Relaxed structures from a DFT study of these cases:
- MoO2Cl2 adsorbed on amorphous HfO2 with 6.7 F per nm²
- the reaction MoO2Cl2 → MoO2Cl* + Cl* (with one of the surface's O pulled off it and onto the Mo in the product's settled form) on amorphous HfO2 with 6.7 F per nm²
- the reaction F* + MoO2Cl2 → MoO2FCl2* (bound by one of its O in the place of that F) on amorphous HfO2 with 6.7 F per nm²
- the reaction MoO2Cl2 → MoO2Cl* + Cl* on amorphous HfO2 with 6.7 F per nm²

They can include metastable forms and reference structures, such as a clean host or a free molecule. Learned potentials proposed many of the starting structures, and made any amorphous part.

A slab (Cl2F8H6Hf28MoO57), relaxed in r2SCAN+rVV10 with the first 49 atoms held:
102
Lattice="11.0452 0 0 -0.3012 10.8186 0 0 0 30" pbc="T T F"
H 3.936 6.808 6
O 4.146 7.474 6.655
H 0.503 1.544 7.021
H 2.618 3.776 7.006
O 1.034 0.885 7.479
O 1.971 3.436 7.627
H 6.892 8.544 7.691
O 1.544 9.102 7.87
O 9.528 8.735 8.066
Hf 3.057 7.979 8.209
H 4.377 10.627 8.22
O 2.018 6.307 8.3
O 4.565 9.685 8.312
O 6.901 8.256 8.61
Hf -0.088 9.996 8.558
O 10.165 4.413 8.75
Hf 2.333 1.742 8.914
O 4.261 1.958 8.916
Hf 1.026 4.792 8.981
H 6.879 6.044 8.958
O 9.872 0.572 9.287
O 6.962 5.309 9.578
O 7.57 2.533 9.751
Hf 8.725 8.243 9.782
O 1.72 0.124 9.932
Hf 5.617 9.168 10.042
O 1.548 3.061 10.13
Hf 8.717 4.309 10.109
O 3.958 7.954 10.117
Hf 5.618 2.347 10.356
O 9.403 6.454 10.39
O 10.53 9.066 10.431
O 5.564 0.263 10.567
Hf 8.797 1.012 10.78
O 7.66 9.826 10.836
O 0.983 5.385 10.872
O 5.046 4.194 10.951
O 6.887 7.56 10.973
O 9.74 2.813 11.216
Hf 6.206 5.764 11.69
O 1.466 8.172 11.661
Hf 0.732 10.249 11.7
Hf -0.152 6.857 11.828
Hf 0.517 3.438 11.92
O 7.726 4.499 11.956
O 4.279 2.08 12.061
O 6.846 1.814 12.203
Hf 3.387 7.977 12.179
O 5.192 9.052 12.168
O 9.969 0.183 12.251
O 0.992 1.505 12.349
O 4.187 6.148 12.362
O 10.291 5.047 12.609
O 2.79 10.201 12.581
Hf 5.139 0.307 12.655
Hf 7.389 8.707 12.736
Hf 4.022 3.966 12.799
O 9.411 8.122 12.797
O 2.037 4.129 13.179
O 6.861 6.836 13.388
O 6.699 10.455 13.514
Hf 7.373 3.166 13.625
O 5.764 4.369 13.659
O 0.433 9.903 13.722
O 0.395 6.866 13.929
Hf 10.753 1.076 13.983
O -0.047 3.157 14.244
O 2.964 8.105 14.231
O 8.808 1.782 14.287
O 3.769 2.781 14.53
O 4.444 0.161 14.577
Hf 10.283 5.135 14.591
Hf 10.141 8.609 14.748
O 8.294 4.739 14.758
Hf 2.228 10.123 14.763
O 7.901 8.673 14.889
O 1.538 1.205 15.026
Hf 1.898 3.343 15.121
Hf 7.86 0.199 15.172
O 6.449 1.822 15.176
Hf 7.5 6.62 15.245
O 9.565 10.516 15.322
O 3.287 5.233 15.382
Hf 1.893 6.872 15.403
O 9.488 6.825 15.618
F 5.48 7.181 15.721
O 0.825 5.043 15.844
Hf 4.563 1.672 15.942
O 0.945 8.631 15.863
F 3.296 0.025 16.636
F 5.205 3.667 16.645
Hf 4.628 5.596 16.768
F 6.479 10.385 16.802
F 2.835 2.714 16.872
F 6.781 5.67 16.95
F 3.162 7.137 17.046
Cl 8.643 1.405 17.847
O 5.304 1.372 18.04
F 4.259 5.365 18.613
Mo 6.678 0.632 18.765
Cl 6.007 9.342 19.448
O 6.816 1.398 20.238

A slab (Cl2F8H6Hf28MoO57), relaxed in r2SCAN+rVV10 with the first 49 atoms held:
102
Lattice="11.0452 0 0 -0.3012 10.8186 0 0 0 30" pbc="T T F"
H 3.936 6.808 6
O 4.146 7.474 6.655
H 0.503 1.544 7.021
H 2.618 3.776 7.006
O 1.034 0.885 7.479
O 1.971 3.436 7.627
H 6.892 8.544 7.691
O 1.544 9.102 7.87
O 9.528 8.735 8.066
Hf 3.057 7.979 8.209
H 4.377 10.627 8.22
O 2.018 6.307 8.3
O 4.565 9.685 8.312
O 6.901 8.256 8.61
Hf -0.088 9.996 8.558
O 10.165 4.413 8.75
Hf 2.333 1.742 8.914
O 4.261 1.958 8.916
Hf 1.026 4.792 8.981
H 6.879 6.044 8.958
O 9.872 0.572 9.287
O 6.962 5.309 9.578
O 7.57 2.533 9.751
Hf 8.725 8.243 9.782
O 1.72 0.124 9.932
Hf 5.617 9.168 10.042
O 1.548 3.061 10.13
Hf 8.717 4.309 10.109
O 3.958 7.954 10.117
Hf 5.618 2.347 10.356
O 9.403 6.454 10.39
O 10.53 9.066 10.431
O 5.564 0.263 10.567
Hf 8.797 1.012 10.78
O 7.66 9.826 10.836
O 0.983 5.385 10.872
O 5.046 4.194 10.951
O 6.887 7.56 10.973
O 9.74 2.813 11.216
Hf 6.206 5.764 11.69
O 1.466 8.172 11.661
Hf 0.732 10.249 11.7
Hf -0.152 6.857 11.828
Hf 0.517 3.438 11.92
O 7.726 4.499 11.956
O 4.279 2.08 12.061
O 6.846 1.814 12.203
Hf 3.387 7.977 12.179
O 5.192 9.052 12.168
O 9.967 0.165 12.193
O 0.957 1.478 12.353
O 4.196 6.135 12.366
O 10.282 5.047 12.585
O 2.785 10.17 12.581
Hf 5.188 0.295 12.701
Hf 7.444 8.776 12.69
O 9.386 8.131 12.817
Hf 4.06 3.955 12.867
O 2.072 4.112 13.154
O 6.844 7.017 13.503
Hf 7.37 3.113 13.607
O 5.849 4.538 13.71
O 0.422 9.848 13.72
O 6.686 10.342 13.715
Hf 10.655 0.982 13.956
O 0.418 6.839 13.951
O -0.075 3.114 14.151
O 3.026 8.032 14.225
O 8.765 1.77 14.319
O 4.399 0.113 14.57
O 3.758 2.742 14.564
Hf 10.262 5.111 14.552
Hf 2.225 10.066 14.734
O 8.368 4.464 14.842
Hf 10.287 8.537 14.857
O 9.192 10.213 14.876
O 1.451 1.115 14.986
O 6.291 1.981 14.963
Hf 1.831 3.244 15.078
Hf 7.262 6.099 15.217
O 9.147 6.821 15.174
Hf 7.669 0.453 15.435
Hf 1.986 6.763 15.377
O 3.255 5.057 15.45
O 0.781 4.994 15.798
O 1.08 8.565 15.846
F 5.381 6.819 15.947
Hf 4.473 1.561 16.011
O 7.079 9.264 16.312
F 6.427 4.739 16.548
F 2.916 10.791 16.64
F 2.587 2.547 16.84
F 6.001 0.509 16.89
Hf 4.493 5.264 16.974
O 9.69 8.639 17.034
F 3.045 6.882 17.146
F 4.812 3.227 17.254
O 7.619 6.852 17.319
Cl 8.948 0.904 17.493
Mo 8.046 8.524 17.561
F 4.294 5.377 18.856
Cl 7.649 9.042 19.702

A slab (Cl2F8H6Hf28MoO57), relaxed in r2SCAN+rVV10 with the first 49 atoms held:
102
Lattice="11.0452 0 0 -0.3012 10.8186 0 0 0 30" pbc="T T F"
H 3.936 6.808 6
O 4.146 7.474 6.655
H 0.503 1.544 7.021
H 2.618 3.776 7.006
O 1.034 0.885 7.479
O 1.971 3.436 7.627
H 6.892 8.544 7.691
O 1.544 9.102 7.87
O 9.528 8.735 8.066
Hf 3.057 7.979 8.209
H 4.377 10.627 8.22
O 2.018 6.307 8.3
O 4.565 9.685 8.312
O 6.901 8.256 8.61
Hf -0.088 9.996 8.558
O 10.165 4.413 8.75
Hf 2.333 1.742 8.914
O 4.261 1.958 8.916
Hf 1.026 4.792 8.981
H 6.879 6.044 8.958
O 9.872 0.572 9.287
O 6.962 5.309 9.578
O 7.57 2.533 9.751
Hf 8.725 8.243 9.782
O 1.72 0.124 9.932
Hf 5.617 9.168 10.042
O 1.548 3.061 10.13
Hf 8.717 4.309 10.109
O 3.958 7.954 10.117
Hf 5.618 2.347 10.356
O 9.403 6.454 10.39
O 10.53 9.066 10.431
O 5.564 0.263 10.567
Hf 8.797 1.012 10.78
O 7.66 9.826 10.836
O 0.983 5.385 10.872
O 5.046 4.194 10.951
O 6.887 7.56 10.973
O 9.74 2.813 11.216
Hf 6.206 5.764 11.69
O 1.466 8.172 11.661
Hf 0.732 10.249 11.7
Hf -0.152 6.857 11.828
Hf 0.517 3.438 11.92
O 7.726 4.499 11.956
O 4.279 2.08 12.061
O 6.846 1.814 12.203
Hf 3.387 7.977 12.179
O 5.192 9.052 12.168
O 10.005 0.17 12.233
O 1.026 1.493 12.344
O 4.176 6.162 12.372
O 2.85 10.233 12.538
O 10.278 5.043 12.598
Hf 5.175 0.33 12.665
Hf 7.363 8.714 12.741
Hf 4.018 3.97 12.793
O 9.388 8.115 12.784
O 2.033 4.173 13.173
O 6.837 6.844 13.386
Hf 7.405 3.176 13.611
O 5.778 4.387 13.621
O 6.656 10.444 13.56
O 0.466 9.849 13.757
O 0.372 6.864 13.928
Hf 10.773 1.066 13.97
O 8.859 1.784 14.245
O -0.028 3.142 14.2
O 2.866 8.157 14.235
O 3.773 2.856 14.519
Hf 10.26 5.105 14.578
Hf 2.325 10.229 14.619
O 4.436 0.291 14.676
O 8.27 4.708 14.778
Hf 10.05 8.566 14.757
O 7.895 8.67 14.882
O 1.581 1.214 15.016
O 6.559 1.936 15.143
Hf 1.916 3.323 15.117
Hf 7.912 0.212 15.2
Hf 7.46 6.596 15.245
O 9.608 10.522 15.297
O 3.309 5.28 15.434
Hf 1.889 6.785 15.367
O 9.428 6.766 15.552
F 5.448 7.242 15.716
O 0.813 5.014 15.817
Hf 4.767 1.887 15.989
O 0.668 8.304 16.106
F 5.258 3.796 16.733
O 2.323 10.02 16.704
F 2.856 2.793 16.855
Hf 4.604 5.723 16.853
F 6.748 5.771 17.002
F 3.096 7.208 17.024
F 6.927 10.764 16.963
F 4.668 0.917 17.623
Mo 0.936 9.519 17.722
Cl 9.713 8.882 17.956
Cl 0.719 0.769 18.468
F 4.189 5.501 18.676
O 1.614 8.692 18.986

A slab (Cl2F8H6Hf28MoO57), relaxed in r2SCAN+rVV10 with the first 49 atoms held:
102
Lattice="11.0452 0 0 -0.3012 10.8186 0 0 0 30" pbc="T T F"
H 3.936 6.808 6
O 4.146 7.474 6.655
H 0.503 1.544 7.021
H 2.618 3.776 7.006
O 1.034 0.885 7.479
O 1.971 3.436 7.627
H 6.892 8.544 7.691
O 1.544 9.102 7.87
O 9.528 8.735 8.066
Hf 3.057 7.979 8.209
H 4.377 10.627 8.22
O 2.018 6.307 8.3
O 4.565 9.685 8.312
O 6.901 8.256 8.61
Hf -0.088 9.996 8.558
O 10.165 4.413 8.75
Hf 2.333 1.742 8.914
O 4.261 1.958 8.916
Hf 1.026 4.792 8.981
H 6.879 6.044 8.958
O 9.872 0.572 9.287
O 6.962 5.309 9.578
O 7.57 2.533 9.751
Hf 8.725 8.243 9.782
O 1.72 0.124 9.932
Hf 5.617 9.168 10.042
O 1.548 3.061 10.13
Hf 8.717 4.309 10.109
O 3.958 7.954 10.117
Hf 5.618 2.347 10.356
O 9.403 6.454 10.39
O 10.53 9.066 10.431
O 5.564 0.263 10.567
Hf 8.797 1.012 10.78
O 7.66 9.826 10.836
O 0.983 5.385 10.872
O 5.046 4.194 10.951
O 6.887 7.56 10.973
O 9.74 2.813 11.216
Hf 6.206 5.764 11.69
O 1.466 8.172 11.661
Hf 0.732 10.249 11.7
Hf -0.152 6.857 11.828
Hf 0.517 3.438 11.92
O 7.726 4.499 11.956
O 4.279 2.08 12.061
O 6.846 1.814 12.203
Hf 3.387 7.977 12.179
O 5.192 9.052 12.168
O 9.984 0.179 12.239
O 1.001 1.508 12.345
O 4.189 6.148 12.362
O 10.289 5.047 12.609
O 2.797 10.2 12.583
Hf 5.141 0.304 12.657
Hf 7.385 8.711 12.742
Hf 4.019 3.966 12.798
O 9.408 8.124 12.804
O 2.035 4.134 13.178
O 6.861 6.838 13.393
O 6.689 10.449 13.532
Hf 7.372 3.174 13.617
O 5.763 4.37 13.656
O 0.44 9.9 13.719
O 0.394 6.864 13.928
Hf 10.768 1.077 13.974
O 8.81 1.773 14.237
O -0.048 3.156 14.243
O 2.966 8.101 14.232
O 3.769 2.787 14.525
O 4.455 0.148 14.588
Hf 10.282 5.133 14.592
O 8.293 4.736 14.757
Hf 10.143 8.609 14.751
Hf 2.229 10.113 14.763
O 7.898 8.681 14.907
O 1.548 1.21 15.014
Hf 1.899 3.342 15.119
Hf 7.894 0.227 15.17
O 6.457 1.812 15.204
Hf 7.501 6.623 15.251
O 9.584 10.523 15.307
O 3.291 5.235 15.381
Hf 1.893 6.868 15.404
O 9.489 6.823 15.617
F 5.485 7.19 15.738
O 0.827 5.041 15.843
Hf 4.543 1.662 15.946
O 0.946 8.628 15.86
F 3.267 0.02 16.626
F 5.205 3.665 16.646
Hf 4.626 5.596 16.772
F 2.835 2.711 16.872
F 6.78 5.656 16.945
F 3.159 7.132 17.049
F 6.929 10.649 17.082
Cl 8.965 1.996 17.512
O 5.362 1.31 17.95
Mo 6.983 1.406 18.57
F 4.244 5.34 18.61
Cl 6.885 3.323 19.714
O 7.171 0.267 19.764

A slab (Cl2F8H6Hf28MoO57), relaxed in r2SCAN+rVV10 with the first 49 atoms held:
102
Lattice="11.0452 0 0 -0.3012 10.8186 0 0 0 30" pbc="T T F"
H 3.936 6.808 6
O 4.146 7.474 6.655
H 0.503 1.544 7.021
H 2.618 3.776 7.006
O 1.034 0.885 7.479
O 1.971 3.436 7.627
H 6.892 8.544 7.691
O 1.544 9.102 7.87
O 9.528 8.735 8.066
Hf 3.057 7.979 8.209
H 4.377 10.627 8.22
O 2.018 6.307 8.3
O 4.565 9.685 8.312
O 6.901 8.256 8.61
Hf -0.088 9.996 8.558
O 10.165 4.413 8.75
Hf 2.333 1.742 8.914
O 4.261 1.958 8.916
Hf 1.026 4.792 8.981
H 6.879 6.044 8.958
O 9.872 0.572 9.287
O 6.962 5.309 9.578
O 7.57 2.533 9.751
Hf 8.725 8.243 9.782
O 1.72 0.124 9.932
Hf 5.617 9.168 10.042
O 1.548 3.061 10.13
Hf 8.717 4.309 10.109
O 3.958 7.954 10.117
Hf 5.618 2.347 10.356
O 9.403 6.454 10.39
O 10.53 9.066 10.431
O 5.564 0.263 10.567
Hf 8.797 1.012 10.78
O 7.66 9.826 10.836
O 0.983 5.385 10.872
O 5.046 4.194 10.951
O 6.887 7.56 10.973
O 9.74 2.813 11.216
Hf 6.206 5.764 11.69
O 1.466 8.172 11.661
Hf 0.732 10.249 11.7
Hf -0.152 6.857 11.828
Hf 0.517 3.438 11.92
O 7.726 4.499 11.956
O 4.279 2.08 12.061
O 6.846 1.814 12.203
Hf 3.387 7.977 12.179
O 5.192 9.052 12.168
O 9.964 0.185 12.257
O 0.991 1.504 12.345
O 4.188 6.148 12.363
O 10.29 5.047 12.607
O 2.793 10.203 12.583
Hf 5.134 0.304 12.656
Hf 7.389 8.707 12.733
Hf 4.023 3.966 12.799
O 9.413 8.124 12.799
O 2.039 4.131 13.177
O 6.864 6.835 13.387
O 6.687 10.448 13.51
Hf 7.374 3.169 13.623
O 5.766 4.368 13.66
O 0.434 9.905 13.722
O 0.395 6.866 13.928
Hf 10.759 1.079 13.985
O -0.044 3.16 14.24
O 2.965 8.105 14.231
O 8.813 1.788 14.299
O 3.773 2.785 14.53
O 4.454 0.152 14.591
Hf 10.284 5.137 14.59
O 8.295 4.741 14.756
Hf 10.141 8.616 14.751
Hf 2.229 10.12 14.766
O 7.898 8.681 14.887
O 1.544 1.209 15.018
Hf 1.902 3.343 15.12
Hf 7.867 0.2 15.157
O 6.454 1.813 15.181
Hf 7.502 6.623 15.244
O 9.572 10.526 15.329
O 3.289 5.233 15.385
Hf 1.893 6.871 15.402
O 9.489 6.829 15.616
F 5.479 7.18 15.714
O 0.826 5.043 15.843
Hf 4.567 1.675 15.949
O 0.946 8.631 15.862
F 3.277 0.013 16.633
F 5.199 3.662 16.665
Hf 4.631 5.597 16.77
F 2.832 2.711 16.872
F 6.781 5.668 16.944
F 3.161 7.139 17.044
F 6.86 10.539 16.983
O 5.29 1.251 17.986
F 4.268 5.389 18.619
Cl 5.45 8.853 18.873
Mo 6.229 0.23 19.019
Cl 8.345 0.947 19.317
O 5.615 0.55 20.531

A slab (Cl2F8H6Hf28MoO57), relaxed in r2SCAN+rVV10 with the first 49 atoms held:
102
Lattice="11.0452 0 0 -0.3012 10.8186 0 0 0 30" pbc="T T F"
H 3.936 6.808 6
O 4.146 7.474 6.655
H 0.503 1.544 7.021
H 2.618 3.776 7.006
O 1.034 0.885 7.479
O 1.971 3.436 7.627
H 6.892 8.544 7.691
O 1.544 9.102 7.87
O 9.528 8.735 8.066
Hf 3.057 7.979 8.209
H 4.377 10.627 8.22
O 2.018 6.307 8.3
O 4.565 9.685 8.312
O 6.901 8.256 8.61
Hf -0.088 9.996 8.558
O 10.165 4.413 8.75
Hf 2.333 1.742 8.914
O 4.261 1.958 8.916
Hf 1.026 4.792 8.981
H 6.879 6.044 8.958
O 9.872 0.572 9.287
O 6.962 5.309 9.578
O 7.57 2.533 9.751
Hf 8.725 8.243 9.782
O 1.72 0.124 9.932
Hf 5.617 9.168 10.042
O 1.548 3.061 10.13
Hf 8.717 4.309 10.109
O 3.958 7.954 10.117
Hf 5.618 2.347 10.356
O 9.403 6.454 10.39
O 10.53 9.066 10.431
O 5.564 0.263 10.567
Hf 8.797 1.012 10.78
O 7.66 9.826 10.836
O 0.983 5.385 10.872
O 5.046 4.194 10.951
O 6.887 7.56 10.973
O 9.74 2.813 11.216
Hf 6.206 5.764 11.69
O 1.466 8.172 11.661
Hf 0.732 10.249 11.7
Hf -0.152 6.857 11.828
Hf 0.517 3.438 11.92
O 7.726 4.499 11.956
O 4.279 2.08 12.061
O 6.846 1.814 12.203
Hf 3.387 7.977 12.179
O 5.192 9.052 12.168
O 9.967 0.183 12.252
O 0.99 1.505 12.351
O 4.186 6.146 12.364
O 10.292 5.046 12.609
O 2.785 10.193 12.575
Hf 5.15 0.308 12.652
Hf 7.388 8.711 12.74
Hf 4.023 3.966 12.799
O 9.41 8.121 12.801
O 2.037 4.126 13.184
O 6.861 6.839 13.389
O 6.701 10.458 13.521
Hf 7.373 3.166 13.626
O 5.765 4.372 13.658
O 0.431 9.902 13.722
O 0.397 6.863 13.93
Hf 10.749 1.073 13.985
O -0.05 3.154 14.246
O 2.966 8.104 14.233
O 8.802 1.772 14.289
O 3.773 2.789 14.536
O 4.42 0.183 14.553
Hf 10.284 5.132 14.592
O 8.295 4.737 14.757
Hf 10.141 8.607 14.751
Hf 2.227 10.122 14.755
O 7.902 8.671 14.902
O 1.539 1.203 15.025
Hf 1.898 3.337 15.124
Hf 7.857 0.201 15.193
O 6.446 1.838 15.166
Hf 7.499 6.618 15.245
O 9.563 10.513 15.322
O 3.288 5.229 15.392
Hf 1.894 6.871 15.404
O 9.489 6.821 15.621
F 5.479 7.171 15.723
O 0.826 5.039 15.846
Hf 4.567 1.665 15.933
O 0.945 8.627 15.865
F 3.312 0.022 16.634
F 6.118 10.266 16.564
F 5.193 3.654 16.682
Hf 4.629 5.592 16.774
F 2.839 2.696 16.876
F 6.783 5.662 16.951
F 3.161 7.132 17.053
O 8.196 0.877 17.454
O 5.455 1.282 18.005
Mo 6.874 0.426 18.445
F 4.279 5.385 18.63
Cl 6.402 9.097 19.116
Cl 7.396 1.302 20.429

A slab (Cl2F8H6Hf28MoO57), relaxed in r2SCAN+rVV10 with the first 49 atoms held:
102
Lattice="11.0452 0 0 -0.3012 10.8186 0 0 0 30" pbc="T T F"
H 3.936 6.808 6
O 4.146 7.474 6.655
H 0.503 1.544 7.021
H 2.618 3.776 7.006
O 1.034 0.885 7.479
O 1.971 3.436 7.627
H 6.892 8.544 7.691
O 1.544 9.102 7.87
O 9.528 8.735 8.066
Hf 3.057 7.979 8.209
H 4.377 10.627 8.22
O 2.018 6.307 8.3
O 4.565 9.685 8.312
O 6.901 8.256 8.61
Hf -0.088 9.996 8.558
O 10.165 4.413 8.75
Hf 2.333 1.742 8.914
O 4.261 1.958 8.916
Hf 1.026 4.792 8.981
H 6.879 6.044 8.958
O 9.872 0.572 9.287
O 6.962 5.309 9.578
O 7.57 2.533 9.751
Hf 8.725 8.243 9.782
O 1.72 0.124 9.932
Hf 5.617 9.168 10.042
O 1.548 3.061 10.13
Hf 8.717 4.309 10.109
O 3.958 7.954 10.117
Hf 5.618 2.347 10.356
O 9.403 6.454 10.39
O 10.53 9.066 10.431
O 5.564 0.263 10.567
Hf 8.797 1.012 10.78
O 7.66 9.826 10.836
O 0.983 5.385 10.872
O 5.046 4.194 10.951
O 6.887 7.56 10.973
O 9.74 2.813 11.216
Hf 6.206 5.764 11.69
O 1.466 8.172 11.661
Hf 0.732 10.249 11.7
Hf -0.152 6.857 11.828
Hf 0.517 3.438 11.92
O 7.726 4.499 11.956
O 4.279 2.08 12.061
O 6.846 1.814 12.203
Hf 3.387 7.977 12.179
O 5.192 9.052 12.168
O 9.938 0.165 12.23
O 0.953 1.47 12.327
O 4.2 6.145 12.373
O 10.254 5.059 12.578
O 2.787 10.179 12.576
Hf 5.214 0.321 12.698
Hf 7.415 8.773 12.669
Hf 4.019 3.937 12.866
O 9.368 8.159 12.863
O 2.038 4.114 13.207
O 6.915 6.966 13.455
Hf 7.371 3.146 13.606
O 5.8 4.467 13.682
O 0.432 9.85 13.706
O 6.743 10.341 13.711
O 0.397 6.846 13.914
Hf 10.685 1.02 13.954
O -0.078 3.132 14.104
O 2.963 8.046 14.22
O 8.778 1.782 14.336
O 4.423 0.106 14.553
O 3.72 2.727 14.564
Hf 10.237 5.111 14.554
Hf 2.243 10.081 14.727
Hf 10.274 8.554 14.788
O 6.319 1.929 14.908
O 8.287 4.571 14.877
O 1.508 1.102 14.953
O 9.329 10.302 15.086
Hf 1.793 3.235 15.202
Hf 7.304 6.309 15.266
Hf 7.72 0.433 15.437
Hf 1.942 6.773 15.394
O 9.255 6.847 15.386
O 3.179 5.014 15.548
F 5.241 6.683 15.546
O 0.744 5.074 15.789
O 0.967 8.531 15.876
Hf 4.533 1.572 15.966
Cl 7.163 8.676 16.388
F 2.968 10.768 16.615
O 0.131 2.631 16.723
F 6.098 0.471 16.856
F 2.849 2.526 16.908
F 5.179 3.414 16.882
Hf 4.501 5.345 16.945
O 8.739 1.181 17.143
F 6.62 5.496 17.075
F 3.15 7.018 17.077
Mo 10.349 1.547 17.816
O 0.179 0.116 17.882
F 3.991 5.157 18.758
Cl 10.188 2.463 19.867
